Calculated properties

## a-InGaZnO4 obtained at a quenching rate of 3 K ps⁻¹, O atom (bonded to 2 In and 1 Ga; to 1 In and 1 Ga without the defect; 2.91 Å from the defect) at an O vacancy holding two H (charge +2; as one H on metal and a hydroxyl; the missing O was bonded to 2 In, 1 Ga and 1 Zn; nearest metals Ga at 1.9 Å, Zn at 2.1 Å, In at 2.3 Å, In at 2.5 Å and Zn at 3.3 Å)
r2SCAN results
remark: such values missed their lab check; a learned potential made the glass
quadrupole coupling C_Q of ¹⁷O: 4.91 MHz
field-gradient asymmetry η: 0.70